First-principles data

| crystal | case | theory | remark | ¹⁷O quadrupole coupling constant (C_Q) [MHz] |
|---|---|---|---|---|
| a-InGaZnO$_4$ model prepared by cooling at 3 K/ps | O atom (bonded to 1 Ga and 2 Zn; 2.81 Å from the defect) at an O vacancy holding two H (charge +2; as one H on metal and a hydroxyl; the missing O was bonded to 3 Ga; nearest metals Ga at 1.6 Å, Ga at 2.1 Å, Ga at 2.7 Å, Ga at 2.9 Å and In at 3.4 Å) | HSE06 on r2SCAN geometries | such values missed their lab check; a learned potential made the glass; includes a lasting rearrangement of the glass | 3.10 |